Computed values

At the hybrid DFT (HSE06) level, a randomly substituted solid solution of Zr0.75Mn0.25O2 (space group No. 14) shows a calculated bandgap of 3.0 eV. According to hybrid DFT (HSE06), a random alloy of Ga0.75Al1.25O3 (space group C2/m) has a calculated bandgap of 5.4 eV. According to hybrid DFT (HSE06), a random alloy of ZnSnAsP (space group I-42d) has a calculated bandgap of 1.2 eV.